[DFT-HSE06] monoclinic hafnium oxide, defect pair of Hf-site Al and Hf-site Lu, charge -1, spin 1/2, about C1 symmetry, nucleus: Al with 6 O at 1.85 to 2.16 Å, part of the defect, 1.89 Å from the atom with the most spin (remark: this charge is never the stable one; the isotropic part lacks core polarization): principal ²⁷Al hyperfine value (smallest in size) = -12.0 MHz, principal ²⁷Al hyperfine value (middle in size) = -14.2 MHz, principal ²⁷Al hyperfine value (largest in size) = -14.8 MHz
[DFT-HSE06] θ-alumina, defect pair of an Al-site vacancy and H at an interstitial site, charge +1, spin 3/2, on the Al site with 4 O at a mean 1.77 Å, about Cs symmetry, nucleus: Al with 4 O at 1.75 to 1.80 Å, 3.38 Å from the atom with the most spin, mean of 2 alike (remark: the isotropic part lacks core polarization): principal ²⁷Al hyperfine value (smallest in size) = -4.30 MHz, principal ²⁷Al hyperfine value (middle in size) = -4.90 MHz, principal ²⁷Al hyperfine value (largest in size) = -5.30 MHz
[DFT-HSE06] 2H-aluminum nitride, defect pair of Al-site Mg and Al-site Sc, charge 0, spin 1/2, about Cs symmetry, nucleus: Al with 4 N at 1.89 to 1.90 Å, 2.86 Å from the atom with the most spin (remark: the isotropic part lacks core polarization): principal ²⁷Al hyperfine value (smallest in size) = 7.70 MHz, principal ²⁷Al hyperfine value (middle in size) = 7.70 MHz, principal ²⁷Al hyperfine value (largest in size) = 8.96 MHz
[DFT-HSE06] alpha-quartz GeO2 (P3121), Al on Ge's site next to Hf on Ge's site, charge 0, spin 1/2, about C1 symmetry, nucleus: Al with 4 O at 1.71 to 1.81 Å, part of the defect, 1.81 Å from the atom with the most spin (remark: HSE06, which gave the structure, may spread the hole too far; the isotropic part lacks core polarization): principal ²⁷Al hyperfine value (smallest in size) = -27.9 MHz, principal ²⁷Al hyperfine value (middle in size) = -29.9 MHz, principal ²⁷Al hyperfine value (largest in size) = -30.3 MHz
[DFT-HSE06] diamond-cubic germanium (Fd-3m), defect pair of substitutional Al and substitutional N, at the measured lattice, charge -1, spin 1/2, about Cs symmetry, nucleus: Al with 1 N at 1.90 Å and 3 Ge at 2.49 to 2.54 Å, part of the defect, 3.61 Å from the atom with the most spin (remark: this charge is never the stable one; the isotropic part lacks core polarization): principal ²⁷Al hyperfine value (smallest in size) = -5.11 MHz, principal ²⁷Al hyperfine value (middle in size) = -7.01 MHz, principal ²⁷Al hyperfine value (largest in size) = -7.51 MHz
[DFT-HSE06] 4H-SiC (P63mc), Al on Si's site next to interstitial F, 4H polytype, charge -1, spin 1/2, on the hexagonal site of Si, about C1 symmetry, nucleus: Al with 1 F at 1.77 Å and 3 C at 1.94 to 1.99 Å, part of the defect, 2.44 Å from the atom with the most spin (remark: this charge is never the stable one; the isotropic part lacks core polarization): principal ²⁷Al hyperfine value (smallest in size) = -3.25 MHz, principal ²⁷Al hyperfine value (middle in size) = -22.7 MHz, principal ²⁷Al hyperfine value (largest in size) = -23.2 MHz